DFT results

B1 SrTe by derived from HSE06, and from the study of doping limits (r²SCAN+rVV10, against HSE06's band edges) -> Fermi energy range ΔEF between the two doping limits 4.39 eV
Ca2CuZn2P3 (P63/mmc) by derived from HSE06, and from the study of doping limits (r²SCAN+rVV10, against HSE06's band edges) -> Fermi energy range ΔEF between the two doping limits 1.08 eV